Computed values

Within HSE06//r2SCAN+rVV10, the initially clean α-Al2O3(0001) surface after adsorption of 7.3 HCl molecules per nm² (surface unit cell of 1.37 nm²) (remark: a rebuilt layer, which a real surface needn't reach) is found to have a change in the vacuum level from the unmodified surface, with potentials aligned deep in the slab of 2.58 eV.

HBr/SiO2(0001) (α-quartz, 2.8 molecules nm⁻² adsorbed on the clean siloxane-bridged surface) (surface unit cell of 1.44 nm²) was studied in rev-vdW-DF2//r2SCAN+rVV10 (remark: a rebuilt layer, which a real surface needn't reach), where its change in the vacuum level from the unmodified surface, with potentials aligned deep in the slab equals -0.21 eV.

restructured clean β-Ga2O3(010) after a surface uptake of 15.3 HF nm⁻² (surface unit cell of 1.37 nm²) was studied in rev-vdW-DF2//r2SCAN+rVV10 (remark: a rebuilt layer, which a real surface needn't reach), where its change in the vacuum level from the unmodified surface, with potentials aligned deep in the slab equals -0.41 eV.

Within RPBE//r2SCAN+rVV10, the hydroxylated (001) surface of anatase TiO2, carrying 4.7 terminal OH per nm², with 4.7 HF per nm² adsorbed (surface unit cell of 1.28 nm²) (remark: a rebuilt layer, which a real surface needn't reach) is found to have a change in the vacuum level from the unmodified surface, with potentials aligned deep in the slab of -0.35 eV.

MgO(111) pre-hydroxylated to 13.1 bridging OH per nm², with 2.2 HF per nm² subsequently adsorbed (surface unit cell of 0.92 nm²) was studied in RPBE//r2SCAN+rVV10 (remark: a rebuilt layer, which a real surface needn't reach), where its change in the vacuum level from the unmodified surface, with potentials aligned deep in the slab equals 1.23 eV.

the rearranged, fluorinated (10-10) surface of wurtzite ZnO with fluorine on it, after exchange of 4.5 oxygen atoms per square nanometer for 2 F each (surface unit cell of 1.34 nm²) was studied in rev-vdW-DF2//r2SCAN+rVV10 (remark: a rebuilt layer, which a real surface needn't reach), where its change in the vacuum level from the unmodified surface, with potentials aligned deep in the slab equals -0.14 eV.

Within rev-vdW-DF2//r2SCAN+rVV10, 1L MoS2, oxygen-for-sulfur substitution, 2.9 atoms/nm² (surface unit cell of 1.40 nm²) is found to have a change in the vacuum level from the unmodified surface, with potentials aligned deep in the slab of 0.28 eV.

Within rev-vdW-DF2//r2SCAN+rVV10, initially bare GaAs(110), after adsorbing 13.3 Cl per nm² (1.35 nm² cell) (remark: a rebuilt layer, which a real surface needn't reach; r2SCAN+rVV10 missed its lab check on level shifts) is found to have a change in the vacuum level from the unmodified surface, with potentials aligned deep in the slab of 1.87 eV.